First-principles data

When vanadium on the titanium site (site 3 of 3) in HfTi3C2N2 [No. 6] (1 in 12) is calculated with PET-OMat-S (machine-learned potential), the substitution energy is 1.2 eV. When bismuth on the silicon site (BiSi) (site 1 of 2) in ordered Ba0.5Sr0.5Si2 [No. 164] (1 in 16) is calculated with MACE-MPA-0 (machine-learned potential), the substitution energy is 0.6 eV. We ran GGA-PBE on O substituting for N (next to 3 Hf and 3 Nb) in Hf3ZrNb4N8 [P-6m2] (1 in 16) (remark: doubtful: it includes the strain energy of another functional's geometry) and found that its substitution energy is -1.1 eV. We ran GGA-PBEsol on Sn substituting for In in ScInSi2O7 [C2] (1 in 4) and found that its substitution energy is 1.3 eV. We ran GGA-PBE on rhenium on the niobium site (ReNb) (site 2 of 2) in LaYNb2O8 [No. 5] (1 in 4) (remark: doubtful: it includes the strain energy of another functional's geometry) and found that its substitution energy is 5.1 eV. We ran revTPSS on selenium on the antimony site (SeSb) in K3Au3Sb2 [No. 166] (1 in 8) (remark: doubtful: it includes the strain energy of another functional's geometry) and found that its substitution energy is -0.1 eV. We ran r2SCAN+D3(BJ) on aluminum on the magnesium site (AlMg) (site 2 of 3) in MgSnO2 [No. 6] (1 in 6) and found that its substitution energy is 0.8 eV. When nitrogen on the oxygen site (NO) (site 2 of 3) in SnSi2O6 [No. 5] (1 in 24) is calculated with revPBE (remark: doubtful: it includes the strain energy of another functional's geometry), the substitution energy is 4.9 eV. We ran r²SCAN on aluminum on the arsenic site (AlAs) in NbSiAs [No. 129] (1 in 8) and found that its substitution energy is 0.9 eV. We ran r²SCAN on tin on the antimony site (SnSb) in In4P2AsSb [No. 111] (1 in 4) (remark: doubtful) and found that its substitution energy is 1.2 eV. When carbon on the nitrogen site (CN) (site 3 of 4) in alpha-germanium(IV) nitride (1 in 16) is calculated with GGA-PBE (remark: doubtful: it includes the strain energy of another functional's geometry), the substitution energy is 2.5 eV. When antimony on the tin site (SbSn) (site 2 of 2) in HfSn3O8 [No. 21] (1 in 12) is calculated with r2SCAN+rVV10 (remark: doubtful: it includes the strain energy of another functional's geometry), the substitution energy is 2.2 eV. We ran r2SCAN+D3(BJ) on substitutional phosphorus (PSe) in trigonal selenium [No. 154] (1 in 27) and found that its substitution energy is 0.7 eV. When Mo substituting for Nb in NbWS3Se [P3m1] (1 in 4) is calculated with PET-OMat-S (machine-learned potential) (remark: doubtful: it includes the strain energy of another functional's geometry), the substitution energy is 0.3 eV. We ran LDA on iodine on the tellurium site (ITe) in SnPbTe2 [No. 166] (1 in 14) (remark: doubtful: it includes the strain energy of another functional's geometry) and found that its substitution energy is -0.1 eV. When germanium on the gallium site (GeGa) (site 1 of 2) in In3Ga2AlN6 [No. 8] (1 in 6) is calculated with MACE-MPA-0 (machine-learned potential), the substitution energy is 0.7 eV.